Computed values

Calculations on Sr4TiSnO8 (C2/m) with MACE-MPA-0 (machine-learned potential) (remark: doubtful: the cell and its end members may not have kept one structure) yield an energy of mixing ΔE_mix (reference states: Sr2SnO4 and Sr2TiO4, both in space group Cmce) of 0.897 meV atom⁻¹.